| crystal | space group | system | functional | calculated minimum direct band gap [eV] |
|---|---|---|---|---|
| AlGaSe5 | I-4, tetragonal | - | DD-PBE0 | 2.348 |
| CdHg2ZnTeS3 | Amm2 | +6.75% shear strain between [010] and [001] | B1WC | 0.819 |
| Na4LiI5 | Immm, orthorhombic | - | DD-RSH-CAM | 5.972 |
| AlB2N3 | Cm, monoclinic | under 12 GPa | HSE06 | 4.549 |